Computed values

crystal, space group, system, measured, functional, remark, result
MnTe, P63/mmc, -, -, SevenNet-l3i5 (machine-learned potential), not the ground state, highest zone-centre vibration of the computed cell 173.8 cm⁻¹
KFrBr₂, No. 166, -, -, PBEsol, without LO-TO splitting, highest zone-center phonon frequency 112 cm-1
Zr₂NbS₃Te₃, No. 8, -, -, vdW-DF3-opt1, -, density of states within about 0.2 eV of the Fermi level 0.508 states/eV per atom
Al4AsSbBi2, P2/m, at 0.5 GPa, -, r2SCAN, -, density of states within about 0.2 eV of the Fermi level 0.422 states/eV per atom
ZnGaAlS2O2, C2, +1% biaxial strain in the (001) plane, -, HSE06, -, "calculated smallest direct gap 2.795 eV; energy relative to the unstrained cell 1.722 meV/atom; mean in-plane stress, positive in tension 1.634 GPa"
Hf₆TeSe₃, No. 38, "(001) biaxial strain, ε_∥ = +1.5%, ε_⊥ = 0", -, HSE06+D3(BJ), -, calculated band gap 0.00 eV
zinc-blende CdTe, F-43m, -, "longitudinal speed of sound = 3.35 km/s (zincblende), transverse speed of sound = 1.7 km/s (zincblende, 300 K), Debye temperature = 164 K (from elastic constants)", PET-OMAD-S (machine-learned potential), -, longitudinal speed of sound in a polycrystal 3.187 km/s; transverse speed of sound in a polycrystal 1.533 km/s; elastic Debye temperature 157.9 K
SnCsP, No. 160, -, -, PBEsol, -, elastic constant C13 16.38 GPa; elastic constant C33 49.67 GPa; elastic constant C44 18.28 GPa; Poisson's ratio (Hill average) 0.245; longitudinal speed of sound in a polycrystal 3.320 km/s; transverse speed of sound in a polycrystal 1.930 km/s